AuCu3In (C2/c), lead dopant on an indium site, 1 in 6
functional: r²SCAN
density of electronic states g(E) within roughly 0.4 eV on either side of the Fermi level: 0.271 states/eV per atom

Pt2ScY (P2_1/m)
functional: GGA-PBEsol
density of electronic states g(E) within roughly 0.4 eV on either side of the Fermi level: 0.534 states/eV per atom